Computed values

At the PBEsol on r2SCAN+rVV10 geometries level, an unsupported (001) nanosheet of 3 cation layers taken from the Pbcn polymorph of TiO<sub>2</sub> (isostructural with α-PbO<sub>2</sub>) (indices in the a, b, c = 4.5, 5.5, 4.9 Å setting, adsorbate-free) (remark: not checked against measurements; these methods wrongly put other TiO2 phases below rutile) shows a relative energy with respect to the bulk rutile phase (P42/mnm) of 665.4 meV per cation and a parent-crystal energy referenced to the bulk P42/mnm rutile phase of -23.0 meV per cation.